DFT results

Formula	Case	Method	Remark	Energy change on moving the solute from a substitutional site in bulk Al to the segregation site [eV]
Mg at a Σ = 13 (510)[001] symmetric tilt GB in face-centred cubic Al	Al substitutional site, 2.0 Å off the boundary plane, 1 solute/1.22 nm²	r2SCAN	this method missed its lab check	-0.12